Computed values

Compound & Space group & Functional & Distance to the next valence band [eV] \\
\hline
triclinic C$_{18}$H$_{16}$FNO$_2$S$_2$ & P$\bar{1}$ & r²SCAN+rVV10 & 0.00 \\